| formula | symmetry | system | method | result |
|---|---|---|---|---|
| Ni3CuAl4 | P4/mmm | +3% uniaxial strain along [001], other dimensions held | EAM (force field) | strain energy 0.977 meV per atom; uniaxial tensile stress (negative in compression) 0.656 GPa |
| Cu2CdSnO4 (copper cadmium tin oxide) | P-3m1 | +2.4% equibiaxial strain in (0001) | PET-OMat-S (machine-learned potential) | strain energy 6.367 meV per atom; average in-plane normal stress (+ tensile, − compressive) 2.750 GPa |
| wurtzite GaAs | P63mc | +2.4% uniaxial strain along [0001] | Tersoff (force field) | strain energy 4.013 meV per atom; uniaxial tensile stress (negative in compression) 2.391 GPa |
| In2Ga4As5Sb | P3m1 | uniaxial strain ∥ [11-20]: -2% | GGA-PBE | strain energy 2.774 meV per atom; uniaxial tensile stress (negative in compression) -1.580 GPa |